First-principles data

[HSE06 hybrid DFT] Hf2Ru (space group P-3m1): electronic density of states near the Fermi level (within about 0.2 eV) = 0.980 states/eV per atom
[HSE06 hybrid DFT] rhombohedral TaLaBa2O6 (space group No. 148), +1.6% axial strain in the [1-100] direction: average volume per atom = 16 Å³/atom
[DFT-LDA] trigonal Rh3As2 (space group No. 164): average volume per atom = 15 Å³/atom
[r2SCAN meta-GGA] monoclinic Sc2SiGeO7 (space group No. 8), biaxially strained by -1.5% in the (001) plane: E_strain = 3.419 meV/atom, average of the two in-plane principal stresses (tension taken as positive) = -3.025 GPa
[MACE-MPA-0 (machine-learned potential)] Sc2PbSnO6 (space group R3): ΔHf = -2.6 eV per atom
[HSE06+D3(BJ)] monoclinic Al2AsPSe8 (space group No. 5): me* = 0.55 m0
[r2SCAN meta-GGA] orthorhombic CuAu2Mg3 (space group No. 65): volumetric mass density = 8.748 g/cm³, average nearest-neighbor distance ⟨dNN⟩ = 2.764 Å, cell parameter a = 4.523 Å, b lattice parameter = 13.56 Å, unit cell dimension c = 3.283 Å, Au-site bond length averaged over the 14 nearest neighbours = 2.987 Å
[PET-MAD-S 1.6 (machine-learned potential)] trigonal CdLiCsS2 (space group No. 156): lowest zone-centre optic mode frequency (negative when imaginary) = 56.28 cm-1